Simulation summary

Calculations on thermal ALD of Co on Co(0001) from Co(tmeda)Cl2, then O2 (doses: 10 Pa for 2 s then 100 Pa for 10 s, with 5 s purges, tmeda: tetramethylethylenediamine) with a mean-field microkinetic model on RPBE//rev-vdW-DF2 (worse than guessing on published processes) (remark: this model missed its lab check; the model has no sink for the precursor's carbon, so any that stays limits growth; no growth of Co, with solid Co3O4 favoured; that may be false, as this functional puts deposition too far uphill) yield a net Co atom uptake per ALD cycle at 100 °C of 0.00 atoms/nm², a net Co atom uptake per ALD cycle at 200 °C of 0.00 atoms/nm², a net Co atom uptake per ALD cycle at 300 °C of 0.00 atoms/nm² and a net Co atom uptake per ALD cycle at 400 °C of 0.00 atoms/nm².